DFT results

| compound | space group | case | theory | ionization potential (IP) [eV] |
|---|---|---|---|---|
| ordered Ge0.5Si0.5O2 | C2 | (001) slab, 12.7 Å thick | PBEsol | 8.13 |
| Ge2Si | Cmcm | (001) slab, 9.9 Å slab, dangling bonds saturated with H | HSE06@PBE | 4.70 |
| Sc2InN3 | P-3m1 | (10-10) slab, 8.4 Å thick | HSE06 | 4.01 |
| KCaCO3F | P-6m2 | (11-20) slab, 7.7 Å thick | r2SCAN+D3(BJ)-ATM | 5.99 |
| polar orthorhombic HfO2 | Pca21 | (100) slab, 10.4 Å thick | PBEsol | 7.20 |
| Li2PbGeS4 | I-42m | (100) surface, 13.0 Å film | r2SCAN | 6.49 |
| ScGaAlN3 | Imm2 | (010) slab, 6.6 Å thick | HSEsol | 5.17 |
| monoclinic ZnWO4 | - | (001) slab, 10.0 Å thick | PBE | 7.74 |
| MgV2O6 | C2/m | (010) slab, 6.9 Å thick | BLYP | 7.44 |
| RbAsF6 | R-3 | (11-20) slab, 11.4 Å thick | LDA | 9.41 |
| MgSiO3 | R3c | (11-20) surface, 9.8 Å film | PBE | 6.46 |
| GeSiN2O | Cm | (010) surface, 9.0 Å film | HSE06 | 7.45 |